First-principles data

GaAl3O6 (space group R-3), at 300 K | r2SCAN meta-GGA | cubic forces at classical thermal displacements percent of harmonic: 11 | four phonon percent of heat carrying phonons scattering: 3 | tunnelling percent of conductivity: 4
cobalt aluminum oxide spinel, absolute temperature 600 K | r2SCAN+U | cubic forces at classical thermal displacements percent of harmonic: 18 | four phonon percent of heat carrying phonons scattering: 6 | tunnelling percent of conductivity: 9
CuGaTeSe (space group I212121), at 600 K | r2SCAN+rVV10 | cubic forces at classical thermal displacements percent of harmonic: 30 | four phonon percent of heat carrying phonons scattering: 24 | tunnelling percent of conductivity: 4
Zn3Al2SeS5 (space group R3), absolute temperature 300 K | r2SCAN meta-GGA | cubic forces at classical thermal displacements percent of harmonic: 19 | four phonon percent of heat carrying phonons scattering: 9 | tunnelling percent of conductivity: 1
Y2SiO4S (space group Pbcm), absolute temperature 300 K | r2SCAN meta-GGA | cubic forces at classical thermal displacements percent of harmonic: 14 | four phonon percent of heat carrying phonons scattering: 4 | tunnelling percent of conductivity: 11
PbCl2-type barium bromochloride, absolute temperature 300 K | r2SCAN+rVV10 | cubic forces at classical thermal displacements percent of harmonic: 24 | four phonon percent of heat carrying phonons scattering: 14 | tunnelling percent of conductivity: 23
Ga8As7P (space group F-43m), at 300 K | r2SCAN meta-GGA | cubic forces at classical thermal displacements percent of harmonic: 16 | four phonon percent of heat carrying phonons scattering: 9
Bi2CuPtO6 (space group P2_1/c), absolute temperature 300 K | r2SCAN meta-GGA | cubic forces at classical thermal displacements percent of harmonic: 15 | four phonon percent of heat carrying phonons scattering: 4 | tunnelling percent of conductivity: 7
BaSr4Au2O8 (space group I4/mmm), absolute temperature 300 K | r2SCAN meta-GGA | cubic forces at classical thermal displacements percent of harmonic: 17 | four phonon percent of heat carrying phonons scattering: 12 | tunnelling percent of conductivity: 9
LaPaN2Te (space group I4mm), at 300 K | r2SCAN meta-GGA | cubic forces at classical thermal displacements percent of harmonic: 13 | four phonon percent of heat carrying phonons scattering: 11 | tunnelling percent of conductivity: 1
AgMnIn4S8 (space group R3m), at 600 K | r2SCAN meta-GGA | cubic forces at classical thermal displacements percent of harmonic: 30 | four phonon percent of heat carrying phonons scattering: 20 | tunnelling percent of conductivity: 25
Ca2W3O8 (space group Cm), absolute temperature 600 K | r2SCAN+U | cubic forces at classical thermal displacements percent of harmonic: 18 | four phonon percent of heat carrying phonons scattering: 6 | tunnelling percent of conductivity: 7
Mn2PS6 (space group P-31m), absolute temperature 600 K | r2SCAN+rVV10 | cubic forces at classical thermal displacements percent of harmonic: 21 | four phonon percent of heat carrying phonons scattering: 10 | tunnelling percent of conductivity: 2
PbBiO(PO4) (space group P-1), absolute temperature 300 K | r2SCAN meta-GGA | cubic forces at classical thermal displacements percent of harmonic: 14 | four phonon percent of heat carrying phonons scattering: 18 | tunnelling percent of conductivity: 24
PtGaCrO6 (space group P4_2nm), absolute temperature 600 K | r2SCAN meta-GGA | cubic forces at classical thermal displacements percent of harmonic: 18 | four phonon percent of heat carrying phonons scattering: 6 | tunnelling percent of conductivity: 5
Pd(AsF6)2 (space group P-1), absolute temperature 300 K | r2SCAN+rVV10 | cubic forces at classical thermal displacements percent of harmonic: 15 | four phonon percent of heat carrying phonons scattering: 25 | tunnelling percent of conductivity: 18